Calculated properties

According to DFT (PBEsol), a neutral Sc vacancy in ScPd5Te [P4/mmm] (28-atom cell, from the pure elements) has a formation energy of 4.4 eV.
According to DFT (r2SCAN), a neutral Ge-on-Ti antisite in Ti2Pd9Ge [P4/mmm] (48-atom cell, from the pure elements) has a formation energy of 0.9 eV.